{"compound": "MnCo4Ga3", "space_group": "R-3m", "system": "(0001) in-plane biaxial strain of -3.6%, no out-of-plane cell relaxation", "method": "HISS", "density of states within about 0.2 eV of the Fermi level [states/eV per atom]": 0.354, "spin polarisation near the Fermi level [%]": -48.44, "largest spin moment on one atom [μB]": 4.052}
{"compound": "InAg2Sb", "space_group": "Pmmm", "method": "PBEsol", "density of states within about 0.2 eV of the Fermi level [states/eV per atom]": 0.355}
{"compound": "Ti2AlSiGe", "space_group": "Imm2", "system": "same cell size and shape as Hf2AlSiGe", "method": "optPBE-vdW", "density of states within about 0.2 eV of the Fermi level [states/eV per atom]": 0.716}
{"compound": "Cu2TiSnO6", "space_group": "Pmm2", "method": "rVV10", "remark": "not the ground state", "density of states within about 0.2 eV of the Fermi level [states/eV per atom]": 0.134, "spin polarisation near the Fermi level [%]": -29.63, "largest spin moment on one atom [μB]": 0.597}
{"compound": "CuGeSiP3", "space_group": "Cm", "method": "optB88-vdW", "density of states within about 0.2 eV of the Fermi level [states/eV per atom]": 0.072}
{"compound": "Ge2SiC", "space_group": "Pmm2", "system": "(001) in-plane biaxial strain of +3%, no out-of-plane cell relaxation", "method": "r2SCAN", "density of states within about 0.2 eV of the Fermi level [states/eV per atom]": 0.207, "mean Fermi velocity [10⁵ m/s]": 8.969, "Drude plasma energy (mean over directions) [eV]": 5.423, "resistivity times mean free path, ρλ (mean over directions) [10⁻¹⁶ Ω m²]": 16.73}
{"compound": "Sc4Co", "space_group": "I4/m", "system": "(100) in-plane biaxial strain of +1%, no out-of-plane cell relaxation", "method": "PBEsol", "density of states within about 0.2 eV of the Fermi level [states/eV per atom]": 1.220, "energy relative to the unstrained cell [meV/atom]": 1.958, "mean in-plane stress, positive in tension [GPa]": 1.538}
{"compound": "LuTaP2", "space_group": "P6_3/mmc", "method": "HSE06", "density of states within about 0.2 eV of the Fermi level [states/eV per atom]": 0.043, "shear modulus (Hill average) [GPa]": 89.17, "Young's modulus (Hill average) [GPa]": 222.0, "elastic constant C11 [GPa]": 249.9, "elastic constant C12 [GPa]": 100.0, "elastic constant C13 [GPa]": 90.95}
{"compound": "MoSnS2Se2", "space_group": "Pm", "method": "BEEF-vdW", "density of states within about 0.2 eV of the Fermi level [states/eV per atom]": 0.346}
{"compound": "YNbGe", "space_group": "P4/nmm", "method": "OFR2", "density of states within about 0.2 eV of the Fermi level [states/eV per atom]": 1.054}
{"compound": "Fe5Ni", "space_group": "P4/mmm", "method": "r2SCAN-L", "remark": "not the ground state", "density of states within about 0.2 eV of the Fermi level [states/eV per atom]": 0.769, "spin polarisation near the Fermi level [%]": -48.68, "largest spin moment on one atom [μB]": 2.661}
{"compound": "Nb4CuAl", "space_group": "I422", "method": "PBEsol", "density of states within about 0.2 eV of the Fermi level [states/eV per atom]": 0.881, "shear modulus (Hill average) [GPa]": 81.36, "Young's modulus (Hill average) [GPa]": 211.7, "elastic constant C11 [GPa]": 256.5, "elastic constant C12 [GPa]": 146.1, "elastic constant C13 [GPa]": 131.1}
{"compound": "Hf3ZrCN3", "space_group": "Pm-3m", "system": "(110) in-plane biaxial strain of +1.6%", "method": "vdW-DF-cx", "density of states within about 0.2 eV of the Fermi level [states/eV per atom]": 0.287}
{"compound": "L12 MnPd3", "space_group": "Pm-3m", "lab value": "MnPd3 (long-period Cu3Au-type superlattice, I4/mmm): ordered moment = 4.1 μB (powder, for Mn, neutron diffraction)", "method": "r2SCAN+SOC", "density of states within about 0.2 eV of the Fermi level [states/eV per atom]": 0.783, "largest spin moment on one atom [μB]": 4.143, "largest orbital moment on one atom, in size [μB]": 0.016}
{"compound": "Ga3NAs2", "space_group": "P3m1", "method": "HSE06", "density of states within about 0.2 eV of the Fermi level [states/eV per atom]": 0.062}
{"compound": "MgMnNi4Au2N2", "space_group": "I4/mmm", "system": "(100) in-plane biaxial strain of -1%", "method": "HSE06", "remark": "not the ground state", "density of states within about 0.2 eV of the Fermi level [states/eV per atom]": 0.145, "spin polarisation near the Fermi level [%]": -18.19, "largest spin moment on one atom [μB]": 3.462}